Computed values

F-transfer step from adsorbed Mo(C$_2$H$_5$)F to the Mo(110) surface, Mo(C$_2$H$_5$)F* → Mo(C$_2$H$_5$)* + F* / harmonic transition-state theory on rev-vdW-DF2 (remark: this method missed its lab check on barriers) / log10 of the forward rate constant in s⁻¹ (200 °C): 5.5 / log10 of the forward rate constant in s⁻¹ (300 °C): 6.8 / log10 of the forward rate constant in s⁻¹ (400 °C): 7.7 / log10 of the backward rate constant in s⁻¹ (300 °C, per site at unit coverages): 11.2
O-transfer step from adsorbed CHCHO to the Ru(10$\bar{1}$5) surface, CHCHO* → C$_2$H$_2$* + O* / harmonic transition-state theory on r²SCAN+rVV10//rev-vdW-DF2 (remark: the same calculation in rev-vdW-DF2 missed its lab check on barriers) / log10 of the forward rate constant in s⁻¹ (200 °C): 5.8 / log10 of the forward rate constant in s⁻¹ (300 °C): 7.0 / log10 of the forward rate constant in s⁻¹ (400 °C): 7.9 / log10 of the backward rate constant in s⁻¹ (300 °C, per site at unit coverages): -4.4